DFT results

PET-MAD-S 1.6 (machine-learned potential) run on sodium hexachlorotitanate in Fm-3m (remark: without LO-TO splitting) finished: top optical phonon = 344 cm⁻¹
PBE0 run on 2H delafossite copper aluminum oxide finished: calculated smallest direct gap = 4.765 eV
GGA-PBE run on niobium pentoxide in Pmmn, uniaxial [001] strain of +2% finished: calculated band gap = 2.35 eV [experiment: unstrained Nb2O5 (phase not stated): band gap 3.4 eV (approximate)]
GGA-PBE run on RhCo in P4/mmm (remark: doubtful: it includes the strain energy of another functional's geometry) finished: energy relative to the R-3m order = 32.65 meV/atom
PBE+D3(BJ) run on InLiO in P4/mmm, -1.6% biaxial strain in the (110) plane finished: density of states within about 0.2 eV of the Fermi level = 0.138 states/eV per atom
vdW-DF-C09 run on TiSSe, two-dimensional (2D) nanosheet finished: mean electron mass = 0.83 electron masses
GFN1-xTB (tight binding) run on CoNi3Si8 in C2/m, +2% biaxial (100) strain at constant perpendicular cell length finished: energy relative to the unstrained cell = 8.239 meV/atom, mean in-plane stress, positive in tension = 4.241 GPa
GGA-PBE run on ilmenite-type MnSnO3 in R-3, +3% biaxial strain in the (0001) plane finished: net moment = 0.00 μB per atom
r²SCAN run on NiPS3 in C2/m, -0.5% biaxial strain in the (001) plane finished: net moment = 0.00 μB per atom
PET-OMat-S (machine-learned potential) run on Ga5AlAs3Sb3 in R3 finished: energy of formation = -0.21 eV per atom
PET-OMat-S (machine-learned potential) run on ordered Cd0.25Mg0.75O in P3m1 finished: elastic constant C44 = 38.73 GPa, Poisson's ratio (Hill average) = 0.333, longitudinal speed of sound in a polycrystal = 6.399 km/s, transverse speed of sound in a polycrystal = 3.204 km/s, elastic Debye temperature = 450.8 K
vdW-DF-cx run on ordered Mg0.5Cd0.5Sn0.5Ge0.5O3 in R3 finished: volume = 11.4 Å³ per atom
SevenNet-l3i5+D3(BJ) (machine-learned potential) run on ordered Ba0.5Ca0.5TiO3 in R3m finished: volume = 12.4 Å³ per atom
GGA-PBEsol run on KAgMnS2 in I-4m2 (remark: not the ground state) finished: bulk modulus = 34 GPa
DFT-LDA run on cubic BaCl2 in Fm-3m, +1% uniaxial strain along [001] (remark: doubtful) finished: mean electron mass = 0.85 electron masses
GGA-PBE run on B20 nickel monosilicide, uniaxial [001] strain of +2% finished: density = 6.228 g/cm³, mean distance to the nearest neighbour = 2.368 Å, shortest distance from Si to its first shell of neighbours = 2.368 Å, longest distance from Si to its first shell of neighbours = 2.475 Å, mean transverse strain = -0.810 % [experiment: unstrained NiSi (Pnma): density 5.99 g/cm³]
GGA-PBEsol run on InSi2VO8 in I-4m2 finished: calculated smallest direct gap = 1.211 eV
HSE run on cristobalite-type BPO4 in I-4 finished: calculated band gap = 9.23 eV
GLLB-SC run on Nb2SnO6 in P-3m1, under 4 GPa finished: hole mass (harmonic mean over directions) = 1.616 m_e
GGA-PBE run on MnFe2PtB2 in Cmm2 finished: net moment = 0.90 μB per atom
r²SCAN run on MoReSe4, sheet finished: work function = 4.44 eV
r²SCAN run on K2SbNbO6 in Fm-3m (remark: doubtful) finished: hole mass (harmonic mean over directions) = 1.411 m_e
r²SCAN run on SnGeO2 in P4/nmm, +1.5% biaxial strain in the (001) plane, other dimensions held finished: calculated smallest direct gap = 2.188 eV
PET-OMAD-S (machine-learned potential) run on C15 TaV2 in Fd-3m, +2.4% biaxial strain in the (001) plane finished: energy relative to the unstrained cell = 10.95 meV/atom, mean in-plane stress, positive in tension = 4.862 GPa